Calculated properties

compound & symmetry & functional & remark & ΔE$_f$ [eV/atom] \\
\hline
mercury antimonide (Hg$_3$Sb$_2$) & Pn$\bar{3}$m & DFT (r2SCAN) & - & 0.2 \\
lead mercury telluride (Pb$_3$HgTe$_4$) & R3m & DFT-PBE & - & -0.2 \\
V2Pt2SSe7 & P3m1 & optB86b-vdW & doubtful: it includes the strain energy of another functional's geometry & -0.5 \\
Ti$_2$Pt$_2$GeSi & Pmn2$_1$ & SevenNet-0 (machine-learned potential) & - & -0.9 \\